Computed values

With PBEsol on HSE06 geometries, we obtain for Si_As-O_As in cubic gallium arsenide (charge -1, spin 1/2, about C1 symmetry, nucleus: As with 4 Ga at 2.44 to 2.46 Å, 2.46 Å from the atom with the most spin) (remark: this charge is never the stable one) an arsenic-75 quadrupolar coupling constant C_Q of -31.8 MHz and a Voronoi spin population of the atom of 0.047 electrons.

With r²SCAN, we obtain for Co on Ge's site in rutile GeO2 in P42/mnm (net spin 1 μB at charge 0 and 0 μB at charge -1) (remark: a lower electronic state was found; this method missed its lab check) a (0/-) thermodynamic transition level above the valence band edge of 0.83 eV and a (0/-) thermodynamic transition level below the conduction band edge of 1.68 eV.

With r2SCAN+rVV10//rev-vdW-DF2, we obtain for CH3CNCH2 adsorbed on the NiSi (010) facet terminated by nickel and silicon (b axis shortest, c axis longest) (remark: the same calculation in rev-vdW-DF2 missed its lab check) a formation energy E_f with respect to gaseous CH4, NH3 and H2 of 2.53 eV.

With HSE06-D3(BJ)//r2SCAN+rVV10, we obtain for the etch step (*O)2SiF2 + HF(g) + NH3(g) → (*O)SiF3 + *OH + NH3(g) (HF breaking the Si-O back bond, with NH3 as the proton's relay) on amorphous SiO2 (4.1 OH/nm²) (at a site where one Si atom starts bonded to F at 1.58, F at 1.58, O at 1.59, O at 1.61 Å, 1.45 nm² cell) (remark: not checked against measurements; a proton is already shared or passed in the adsorbed state; one patch of a glass that a learned potential made; one site of one small amorphous model; the reference surface relaxed to a lower form; the surface is metastable, as it has a lower form) a coadsorption energy of the two molecules before reaction (negative = bound) of -1.54 eV.

With ωB97M-V/SMD//B3LYP-D4, we obtain for the reaction Si(OSiH3)2(OH)-OH + HF + H3PO4 (aq, Si-O cleavage, SiO2 cluster model) (3 further explicit waters, etchant at 1 mol/L, its parts already together, associative path) (remark: this method missed its lab check) a G(reactant complex) − G(separated reactants) at 25 °C of 33.7 kJ mol⁻¹, a first transition-state free energy with respect to infinitely separated reactants (silicon–fluorine bond formation and hydrogen transfer, 25 °C) of 59.5 kJ mol⁻¹, a Gibbs free energy of the first intermediate (adduct) relative to the separated reactants at 25 °C of 37.5 kJ mol⁻¹, a G(INT2, adduct) − G(separated reactants) at 25 °C of 35.4 kJ mol⁻¹, a Gibbs free energy of TS3 (Si-O bond cleavage) relative to the separated reactants at 25 °C of 50.0 kJ mol⁻¹ and a Gibbs free energy of the product complex relative to the separated reactants at 25 °C of 6.4 kJ mol⁻¹.

Calculations on an extra B atom in amorphous TiSi (in one cell, at the most stable site, with nearby atoms Si 2.06, Si 2.08, Ti 2.19, Ti 2.26, Ti 2.27, Ti 2.37, Ti 2.38 Å away, without zero-point energy) with r²SCAN (remark: not checked against measurements; a learned potential made the glass) yield a dissolution energy at the most stable site, per atom, with α-rhombohedral B as reference of -0.76 eV.

With RPBE, we obtain for cobalt monosilicide in P2_13, No. 198 (B20 structure, in tension along [100], other stresses relaxed) a true axial stress σ_t under 1% tensile strain of 2.56 GPa, a true axial stress σ_t under 2.5% tensile strain of 5.95 GPa, a true axial stress σ_t under 5% tensile strain of 10.3 GPa, a true axial stress σ_t under 7.5% tensile strain of 13.5 GPa, a true axial stress σ_t under 10% tensile strain of 15.7 GPa and a true axial stress σ_t under 12.5% tensile strain of 17.2 GPa.

With r2SCAN+rVV10//rev-vdW-DF2, we obtain for H2* → 2 H* on CH3-precovered Ru(0001) (6.9 CH3/nm²) (1.02 nm² cell) (remark: not checked against measurements) a reaction energy with each species adsorbed separately of -0.44 eV.

Calculations on O_i-Ga_Al in alpha-alumina in R-3c, No. 167 (charge -1, spin 1/2, about C1 symmetry, nucleus: Al with 7 O at 1.86 to 2.15 Å, 1.98 Å from the atom with the most spin, mean of 2 alike) with DD-PBE0 on HSE06 geometries (remark: this charge is never the stable one; the isotropic part lacks core polarization) yield an a_iso(²⁷Al) of -34.3 MHz and a ²⁷Al anisotropic hyperfine constant b (A∥ = a + 2b) of 0.84 MHz.

With HSE06 ΔSCF on r2SCAN+rVV10 geometries, we obtain for a surface Al atom (bonded to 3 N, and to C of the adsorbate; 0.1 Å above the adsorbate-free surface's top heavy atom) beside reacted AlMe2(OiPr) (split into C4H10AlO (on Al and N) and CH3 (on Al)) on bare AlN(10-10) (coverage 0.59 per nm²) (remark: its lab check passed, but had no case like this; other products may be lower) an Al 2p3/2 relative binding energy (substrate line set to zero) of -0.05 eV.

With r2SCAN+rVV10, we obtain for a slab model of the monoclinic HfO2 (-111) surface (P21/c, free-standing, 3 cation layers) (with 4 H2O taken up on each face per 44 Å² cell) (remark: not checked against measurements; some molecules are loosely bound and turn easily; sensitive to the arrangement of H) a magnitude of the vacuum-level step across the film of 0.00 eV.

Calculations on Co_Ti in antiferrodistortive strontium titanate (net spin 1 μB at charge 0 and 2 μB at charge -1, in a metastable form at charge -1) with HSE06 + one-dimensional multiphonon theory (remark: the spin is unsure; a lower electronic state was found; depends on the cell's size; may include a distortion of the host itself; depends on where the coupling is taken; such values missed their lab check badly, and real capture can be far faster) yield an electron capture cross-section σ_n at room temperature via direct multiphonon emission, defect charge q = 0 before capture of 4e-18 cm², an electron capture cross-section σ_n at 150 K via direct multiphonon emission, defect charge q = 0 before capture of 2.2e-18 cm², an electron capture cross-section σ_n at 450 K via direct multiphonon emission, defect charge q = 0 before capture of 8.6e-18 cm², a direct multiphonon electron capture coefficient at room temperature for the defect in charge state 0 of 4.5e-11 cm³/s and an apparent activation energy for thermally activated electron capture, from σ_n(T) near 300 K, capture at charge 0 of 0.04 eV.